Computed values

r²SCAN predicts that an In atom (bonded to 6 O; 3.58 Å from the defect) at an O vacancy holding one H (charge +1; as H on metal; the missing O was bonded to 2 In and 2 Zn; nearest metals Zn at 1.9 Å, In at 2.1 Å, Zn at 2.6 Å, In at 3.0 Å and In at 3.6 Å) in amorphous In-Zn-O with In:Zn = 1:1 (remark: such values missed their lab check, which had only other elements; a learned potential made the glass) has an indium-115 quadrupolar coupling C_Q of -230 MHz and an EFG tensor asymmetry of 0.82.
r2SCAN with semicore states gives an In atom (bonded to 5 O at 2.13 to 2.22 Å) in amorphous In-Zn-O with In:Zn = 2:1 (quenched structure 3, no defects) (remark: such values missed their lab check, which had only other elements; a learned potential made the glass; the sign means little, as η is near 1) an indium-115 quadrupolar coupling C_Q of -167 MHz.
LAK on r2SCAN geometries predicts that an In atom (bonded to 4 O; 2.59 Å from the defect) at interstitial H (charge -1; as a hydroxyl; nearest metals Ga at 2.3 Å, In at 2.6 Å, In at 2.7 Å, Ga at 2.7 Å and Ga at 2.7 Å) in amorphous In-Ga-O with In:Ga = 1:1 (remark: such values missed their lab check, which had only other elements; a learned potential made the glass; metals trap two of the electrons, and in HSE06 such forms are almost never as stable as charge +1; includes a lasting rearrangement of the glass) has an indium-115 quadrupolar coupling C_Q of -174 MHz.
r²SCAN gives an In atom (with a share of the trapped electrons; neighbours O at 2.08, 2.17 and 2.26 Å; nearest metal Ga at 2.64 Å; 1.57 Å from the defect) at an O vacancy with one H 2.2 Å away (charge -1; as H on metal; the missing O was bonded to 1 In, 1 Ga and 1 Zn; the metals nearest to the vacant site are In at 1.6 Å, Ga at 1.7 Å, Zn at 2.5 Å, Zn at 2.7 Å and Ga at 3.7 Å) in amorphous InGaZnO4 (remark: such values missed their lab check, which had only other elements; a learned potential made the glass; metals trap two of the electrons, and in HSE06 such forms are almost never as stable as charge +1) an indium-115 quadrupolar coupling C_Q of 361 MHz and an EFG tensor asymmetry of 0.74.
r²SCAN predicts that an In atom (bonded to 5 O and 1 H; to 5 O without the defect; 2.26 Å from the defect) at an O vacancy holding one H (charge +1; as H on metal; the missing O was bonded to 4 In; nearest metals In at 2.2 Å, In at 2.3 Å, In at 2.3 Å, In at 2.4 Å and In at 3.6 Å) in amorphous In-Ga-O with In:Ga = 3:1 (remark: such values missed their lab check, which had only other elements; a learned potential made the glass) has an indium-115 quadrupolar coupling C_Q of -322 MHz and an EFG tensor asymmetry of 0.78.
r²SCAN gives an In atom (bonded to 5 O and 1 H; to 6 O without the defect; 2.09 Å from the defect) at interstitial H (charge -1; as H on metal; nearest metals Ga at 1.8 Å, In at 2.1 Å, In at 2.4 Å, In at 3.3 Å and Ga at 3.5 Å) in amorphous In-Ga-O with In:Ga = 1:2 (remark: such values missed their lab check, which had only other elements; a learned potential made the glass; usually not the lowest form at this charge; includes a lasting rearrangement of the glass) an indium-115 quadrupolar coupling C_Q of -231 MHz and an EFG tensor asymmetry of 0.59.
LAK on r2SCAN geometries predicts that an In atom (bonded to 6 O; 2.60 Å from the defect) at interstitial H (charge +1; as a hydroxyl; nearest metals Zn at 2.4 Å, Zn at 2.5 Å, Zn at 2.5 Å, In at 2.6 Å and Zn at 2.6 Å) in amorphous In-Zn oxide (In:Zn = 1:2) (remark: such values missed their lab check, which had only other elements; a learned potential made the glass) has an indium-115 quadrupolar coupling C_Q of 175 MHz.
LAK on r2SCAN geometries gives an In atom (bonded to 5 O at 2.07 to 2.24 Å) in In-Ga-Zn oxide (amorphous, 3:2:1 metal atomic ratio) (quenched structure 7, no defects) (remark: such values missed their lab check, which had only other elements; a learned potential made the glass) an indium-115 quadrupolar coupling C_Q of 345 MHz.
r²SCAN predicts that an In atom (bonded to 4 O and 1 H; to 6 O without the defect; 1.95 Å from the defect) at an O vacancy holding one H (charge +1; as H on metal; the missing O was bonded to 1 In, 1 Ga and 1 Zn; nearest metals Ga at 1.9 Å, In at 2.2 Å, Zn at 2.2 Å, Ga at 3.4 Å and Ga at 3.6 Å) in In-Ga-Zn oxide (amorphous, 1:4:1 metal atomic ratio) (remark: such values missed their lab check, which had only other elements; a learned potential made the glass) has an indium-115 quadrupolar coupling C_Q of -202 MHz and an EFG tensor asymmetry of 0.58.
HSE06 on r2SCAN geometries gives an In atom (neighbours O at 2.13, 2.16, 2.19 and 2.20 Å; H at 1.83 Å; nearest metal Ga at 3.04 Å; 1.82 Å from the defect) at an O vacancy holding one H (charge -1; as H on metal; the missing O was bonded to 4 In; nearest metals In at 2.0 Å, In at 2.2 Å, In at 2.4 Å, In at 2.6 Å and Ga at 3.4 Å) in amorphous In-Ga-O with In:Ga = 2:1 (remark: such values missed their lab check, which had only other elements; a learned potential made the glass; it may ionize in a larger cell; metals trap two of the electrons, and in HSE06 such forms are almost never as stable as charge +1; includes a lasting rearrangement of the glass) an indium-115 quadrupolar coupling C_Q of -189 MHz and an EFG tensor asymmetry of 0.88.
HSE06 on r2SCAN geometries predicts that an In atom (bonded to 6 O; 3.58 Å from the defect) at an O vacancy (charge 0; the missing O was bonded to 3 In; nearest metals In at 1.8 Å, In at 1.9 Å, In at 2.2 Å, Zn at 3.4 Å and Zn at 3.5 Å) in amorphous In-Zn oxide (In:Zn = 5:1) (remark: such values missed their lab check, which had only other elements; a learned potential made the glass; it may ionize in a larger cell; includes a lasting rearrangement of the glass) has an indium-115 quadrupolar coupling C_Q of -283 MHz.
HSE06 on r2SCAN geometries predicts that an In atom (bonded to 6 O; 3.33 Å from the defect) at an O vacancy with one H 2.5 Å away (charge -1; as H on metal; the missing O was bonded to 3 In and 1 Ga; the metals nearest to the vacant site are Ga at 1.6 Å, In at 2.1 Å, In at 2.2 Å, In at 2.4 Å and In at 3.6 Å) in amorphous In-Ga-Zn oxide (In:Ga:Zn = 10:1:1) (remark: such values missed their lab check, which had only other elements; a learned potential made the glass; the structure isn't a minimum in HSE06; metals trap two of the electrons, and in HSE06 such forms are almost never as stable as charge +1) has an indium-115 quadrupolar coupling C_Q of -400 MHz.
r²SCAN gives an In atom (bonded to 6 O; 2.03 Å from the defect) at an O vacancy with one H 6.0 Å away (charge -1; as H on metal; the missing O was bonded to 1 In and 2 Ga; the metals nearest to the vacant site are In at 2.0 Å, Zn at 2.3 Å, Ga at 2.5 Å, Ga at 3.0 Å and In at 3.1 Å) in In-Ga-Zn oxide (amorphous, 2:3:1 metal atomic ratio) (remark: such values missed their lab check, which had only other elements; a learned potential made the glass; it may ionize in a larger cell; metals trap two of the electrons, and in HSE06 such forms are almost never as stable as charge +1) an indium-115 quadrupolar coupling C_Q of -213 MHz and an EFG tensor asymmetry of 0.44.
LAK on r2SCAN geometries gives an In atom (bonded to 5 O; to 6 O without the defect; 2.65 Å from the defect) at an O vacancy (charge 0; the missing O was bonded to 1 In, 1 Ga and 2 Zn; nearest metals Ga at 1.4 Å, Zn at 1.6 Å, Zn at 1.7 Å, In at 2.7 Å and Zn at 3.3 Å) in In-Ga-Zn oxide (amorphous, 5:1:6 metal atomic ratio) (remark: such values missed their lab check, which had only other elements; a learned potential made the glass) an indium-115 quadrupolar coupling C_Q of 180 MHz.
r²SCAN gives an In atom (bonded to 5 O; 3.80 Å from the defect) at an O vacancy holding one H (charge +1; as H on metal; the missing O was bonded to 4 In; nearest metals In at 2.3 Å, In at 2.4 Å, In at 2.5 Å, In at 2.5 Å and In at 3.0 Å) in In2O3 in the amorphous state (remark: such values missed their lab check, which had only other elements; a learned potential made the glass) an indium-115 quadrupolar coupling C_Q of 188 MHz and an EFG tensor asymmetry of 0.48.
LAK on r2SCAN geometries predicts that an In atom (bonded to 5 O; to 6 O without the defect; 2.59 Å from the defect) at an O vacancy (charge +2; the missing O was bonded to 4 In; nearest metals In at 2.3 Å, In at 2.4 Å, In at 2.5 Å, In at 2.6 Å and Ga at 3.5 Å) in amorphous In-Ga-Zn oxide (In:Ga:Zn = 3:1:2) (remark: such values missed their lab check, which had only other elements; a learned potential made the glass) has an indium-115 quadrupolar coupling C_Q of 213 MHz.
LAK on r2SCAN geometries gives an In atom (bonded to 5 O at 2.04 to 2.25 Å) in In-Ga-Zn oxide (amorphous, 1:1:4 metal atomic ratio) (quenched structure 6, no defects) (remark: such values missed their lab check, which had only other elements; a learned potential made the glass; the sign means little, as η is near 1) an indium-115 quadrupolar coupling C_Q of -266 MHz.
LAK on r2SCAN geometries predicts that an In atom (bonded to 5 O; 3.03 Å from the defect) at an O vacancy holding two H (charge +2; as one H on metal and a hydroxyl; the missing O was bonded to 3 In and 1 Zn; nearest metals In at 2.1 Å, In at 2.1 Å, Zn at 2.5 Å, In at 2.6 Å and Zn at 3.2 Å) in In-Ga-Zn oxide (amorphous, 2:1:3 metal atomic ratio) (remark: such values missed their lab check, which had only other elements; a learned potential made the glass; the sign means little, as η is near 1) has an indium-115 quadrupolar coupling C_Q of -171 MHz.
HSE06 on r2SCAN geometries gives an In atom (bonded to 5 O; 2.61 Å from the defect) at an O vacancy holding two H (charge +2; as one H on metal and a hydroxyl; the missing O was bonded to 3 Ga; nearest metals Ga at 1.9 Å, Ga at 1.9 Å, Ga at 3.1 Å, Ga at 3.8 Å and Ga at 3.9 Å) in amorphous In-Ga oxide (In:Ga = 1:5) (remark: such values missed their lab check, which had only other elements; a learned potential made the glass) an indium-115 quadrupolar coupling C_Q of -247 MHz.
r2SCAN with semicore states predicts that an In atom (bonded to 6 O at 2.09 to 2.44 Å) in amorphous In-Zn oxide (In:Zn = 1:5) (defect-free, quenched sample 6) (remark: such values missed their lab check, which had only other elements; a learned potential made the glass) has an indium-115 quadrupolar coupling C_Q of 158 MHz.